Calculated properties

formula, space group, case, functional, minimum S-Ru distance [Å], off-center displacement of S [Å]
hexagonal elemental ruthenium (Ru), "P6_3/mmc, no. 194", "Al-S complex formed by replacing two Ru atoms with one Al and one S, 96-site supercell, 3.73 Å apart, on lattice sites 4.27 Å apart, sharing 3 host neighbours", r2SCAN, 2.29, 0.53